Computed values

r2SCAN with HSE06 band edges gives aluminum on the tin site in orthorhombic SrSnO₃ in Pnma, #62 (remark: further charges may be stable) a full width at half maximum of the emission band at 300 K for electron capture at charge 0 of 0.62 eV. r2SCAN+rVV10 with HSE06 band edges gives antimony on the selenium site in 2H epsilon-GaSe (2i site at (2/3, 1/3, 0.15)) a full width at half maximum of the emission band at 300 K for electron capture at charge 0 of 0.27 eV. r2SCAN with HSE06 band edges predicts that nickel on the copper site in BaCuSeF in P4/nmm, #129 has a PL FWHM (300 K, hole capture, initial charge -1) of 0.32 eV. r2SCAN with HSE06 band edges gives C on O's site in Nb2P4O15 in P21 (site 2a at 0.48 0.77 0.72) (remark: further charges may be stable) a full width at half maximum of the emission band at 300 K for electron capture at charge +2 of 0.79 eV. r2SCAN with HSE06 band edges predicts that an yttrium monovacancy in 2H-YCuO₂ in P6₃/mmc, #194 (remark: further charges may be stable) has a full width at half maximum of the emission band at 300 K for electron capture at charge -2 of 0.48 eV. r2SCAN with HSE06 band edges predicts that a silicon monovacancy in BeSiAsP in I2₁2₁2₁, #24 (remark: further charges may be stable) has a full width at half maximum of the emission band at 300 K for electron capture at charge +1 of 0.34 eV. r2SCAN with HSE06 band edges predicts that a gallium monovacancy in Na₈Ga₂O₇ in P2₁/c, #14 (4e (0.19, 0.72, 0.15)) (remark: further charges may be stable) has a full width at half maximum of the emission band at 300 K for electron capture at charge 0 of 0.62 eV. r2SCAN+rVV10 with HSE06 band edges gives a tin monovacancy in Ba₃SnP₃ in P2₁/c, #14 (remark: further charges may be stable) a PL FWHM (300 K, hole capture, initial charge -3) of 0.29 eV. r2SCAN with HSE06 band edges predicts that iron on the aluminum site in AgCd₂AlS₄ in I-42m, #121 has a PL FWHM (300 K, hole capture, initial charge -1) of 0.28 eV. r2SCAN with HSE06 band edges predicts that nickel on the germanium site in zinc-blende Ge₀.₅Si₀.₅ in F-43m, #216 (remark: further charges may be stable) has a full width at half maximum of the emission band at 300 K for electron capture at charge 0 of 0.23 eV. r2SCAN with HSE06 band edges predicts that chromium on the magnesium site in ordered Mg₀.₇₅Hg₀.₂₅S in P-43m, #215 (remark: further charges may be stable) has a PL FWHM (300 K, hole capture, initial charge 0) of 0.41 eV. r2SCAN with HSE06 band edges predicts that nitrogen on the phosphorus site in SrP₂ in P2₁/c, #14 (4e (0.29, 0.63, 0.93)) has a PL FWHM (300 K, hole capture, initial charge -2) of 0.38 eV. r2SCAN with HSE06 band edges gives aluminum on the hafnium site in BaHfN₂ in P4/nmm, #129 a full width at half maximum of the emission band at 300 K for electron capture at charge 0 of 0.45 eV. r2SCAN with HSE06 band edges gives N on O's site in Ga2O3 in Pbcn (site 8d at 0.15 0.39 0.4) (remark: further charges may be stable) a PL FWHM (300 K, hole capture, initial charge -1) of 0.63 eV. r2SCAN with HSE06 band edges gives a gallium-on-lithium antisite defect in LiGaSi₂O₆ clinopyroxene in C2/c, #15 (remark: further charges may be stable; The perfect crystal gains by a distortion that a defect or a carrier set off in another calculation, so it is probably unstable at 0 K, and these numbers are for the undistorted form) a PL FWHM (300 K, hole capture, initial charge +1) of 0.80 eV. r2SCAN with HSE06 band edges predicts that fluorine on the oxygen site in Bi₆MgO₈(SO₄)₂ in C2, #5 (crystallographic site 2b, atomic coordinates (0, 0.28, 0.5)) has a PL FWHM (300 K, hole capture, initial charge 0) of 0.69 eV.